Calculated properties

[PBEsol] BaGd2O3 in No. 164 (remark: not the ground state): shear sound speed (polycrystalline) = 2.890 km/s, elastic-constant Debye temperature TD = 379.7 K
[PBEsol] Sc2S2Te in No. 71: shear sound speed (polycrystalline) = 2.888 km/s, elastic-constant Debye temperature TD = 330.0 K
[PBEsol] Y2Pt2Au in No. 71: shear sound speed (polycrystalline) = 1.702 km/s, elastic-constant Debye temperature TD = 208.1 K
[PET-MAD-S 1.6 (machine-learned potential)] Ba2SrIn2As3P in Cm: shear sound speed (polycrystalline) = 2.025 km/s, elastic-constant Debye temperature TD = 216.3 K
[LDA] Mg2HgCd3S3Te3 in P31m: shear sound speed (polycrystalline) = 1.674 km/s, elastic-constant Debye temperature TD = 185.5 K
[PBEsol] ZnHgPb2O6 in R3: shear sound speed (polycrystalline) = 2.196 km/s, elastic-constant Debye temperature TD = 310.2 K
[BEEF-vdW] Zn3Si in No. 65: shear sound speed (polycrystalline) = 1.452 km/s, elastic-constant Debye temperature TD = 196.3 K
[PBEsol] Ca2CoPt3 in No. 166 (remark: not the ground state): shear sound speed (polycrystalline) = 2.316 km/s, elastic-constant Debye temperature TD = 297.1 K